DFT results

## Nb3Ni4Ge4 [Immm, No. 71]
DFT (r2SCAN) results
magnetization M: 0.13 Bohr magnetons per atom

## K2NpS4 [I4/mmm]
r2SCAN+rVV10 results
magnetization M: 0.00 Bohr magnetons per atom

## Li2CrS3 [C2/c]
DFT (r2SCAN) results
magnetization M: 0.33 Bohr magnetons per atom

## Cs2VCl4F2 [C2/m]
r2SCAN+U+rVV10 results
magnetization M: 0.00 Bohr magnetons per atom

## U2PN2 [P-3m1, No. 164]
DFT (r2SCAN) results
magnetization M: 0.60 Bohr magnetons per atom

## Sr3Ru4O12 [I4/mmm, No. 139]
DFT (r2SCAN) results
magnetization M: 0.53 Bohr magnetons per atom

## RhPd2Pt6 [C2/m, No. 12]
DFT (r2SCAN) results
magnetization M: 0.00 Bohr magnetons per atom

## Ag2MnAlTe4 [I-4, No. 82]
r2SCAN+rVV10 results
magnetization M: 0.50 Bohr magnetons per atom

## NiPtGeO6 [P-31c, No. 163]
r2SCAN+U results
magnetization M: 0.44 Bohr magnetons per atom

## Ti2V2Mo3 [R-3m]
DFT (r2SCAN) results
magnetization M: 0.45 Bohr magnetons per atom

## Sr2YbPaO6 [R-3m, No. 166]
DFT (r2SCAN) results
magnetization M: 0.10 Bohr magnetons per atom

## Ti2FeNiPt2Ga2 [P-4m2, No. 115]
DFT (r2SCAN) results
magnetization M: 0.00 Bohr magnetons per atom

## La2Ni12Cu5 [R-3m, No. 166]
DFT (r2SCAN) results
magnetization M: 0.18 Bohr magnetons per atom

## Pt2ScO6 [P-31m, No. 162]
DFT (r2SCAN) results
magnetization M: 0.11 Bohr magnetons per atom

## Ce2ONSe [P3m1]
DFT (r2SCAN) results
magnetization M: 0.20 Bohr magnetons per atom

## RbMnP [P4/nmm, No. 129]
r2SCAN+rVV10 results
magnetization M: 0.00 Bohr magnetons per atom